DFT results

Within r2SCAN+rVV10, HgTlSi₅As₃ (space group R3m, #160) is found to have a ρ_calc of 5.11 g/cm3, an energy relative to the most stable decomposition products of 113 meV per atom and an E_coh of 3.60 eV atom⁻¹.
La₂OsI₂ (space group P3̄m1, #164) was studied in r2SCAN+rVV10, where its ρ_calc equals 6.92 g/cm3, its energy relative to the most stable decomposition products equals 249 meV per atom and its E_coh equals 4.89 eV atom⁻¹.